First-principles data

non-crystalline InGaZnO₄ formed by cooling at 270 kelvin per picosecond, H atom (neighbours Zn at 1.63 Å (which has 3 O), Zn at 1.70 Å (4 O); nearest O at 2.74 and 2.79 Å) at an O vacancy holding two H (charge +2; as one H on metal and a hydroxyl; the missing O was bonded to 2 In and 2 Zn; nearest metals Zn at 1.7 Å, Zn at 1.9 Å, In at 2.9 Å, In at 3.4 Å and Ga at 3.5 Å) by LAK on r²SCAN geometries (remark: such values missed their lab check, which had only other elements; a learned potential made the glass; includes a lasting rearrangement of the glass) → quadrupole coupling C_Q of ²H 0.065 MHz, field-gradient asymmetry η 0.45